Computed values

| Formula | Space group | Case | Method | Remark | Result |
|---|---|---|---|---|---|
| Hf2MoAs6 | No. 21 | keeping the Nb2MoAs6 lattice | r2SCAN | - | mean nearest-neighbour (NN) spacing 2.719 angstrom; average distance from the Hf site to its 12 nearest neighbors 2.945 angstrom |
| Au2GeTe3 | No. 44 | - | r2SCAN | - | density of states within about 0.2 eV of the Fermi energy 0.212 states/eV per atom |
| In2Al2N3Sb | No. 160 | - | PBEsol | - | calculated electronic band gap 0.00 eV |
| BiGa2FeO6 | R3 | on the lattice of BiIn2FeO6 | HSE06 | doubtful: two programs disagree under PBEsol | calculated electronic band gap 2.54 eV |
| Fe4IrCoSi2 | No. 115 | - | PBEsol | - | speed of sound (shear waves, polycrystal) 3.091 km s⁻¹; Debye temperature derived from elastic moduli 460.9 K |
| W2CoPt2Ni | P4mm | - | r2SCAN | - | formation energy from the elements -0.09 eV/atom |
| ScSb3Se4Te2 | No. 8 | ε_[010] = -2%, uniaxial | r2SCAN+D3(BJ) | - | directionally averaged hole effective mass (harmonic mean) 0.494 m0; strain energy per atom 2.635 meV atom⁻¹; σ_uniaxial (tensile > 0) -1.451 GPa |
| ordered Ga0.875Al0.125Te0.125Se0.875 | No. 156 | under an applied pressure of 1 GPa | HSE06+D3 | - | calculated electronic band gap 1.41 eV |
| YRu | No. 221 | - | HSE06 | - | calculated electronic band gap 0.00 eV |
| Ta2MoPd9 | P4/mmm | - | PBEsol+DMFT | - | largest long-lived d-shell local moment in the paramagnetic state 3.157 μ_B; largest instantaneous d-shell moment m_inst 3.427 μ_B |
| MgHgPb2As4 | I-4 | -0.5% biaxial strain in the (001) plane | MACE-MPA-0+D3(BJ) (machine-learned potential) | - | strain energy per atom 0.127 meV atom⁻¹; avg. in-plane stress (+ = tension) -0.137 GPa |
| VSn2PtS8 | No. 10 | - | vdW-DF-cx | - | net magnetic moment μ 0.09 μB/atom |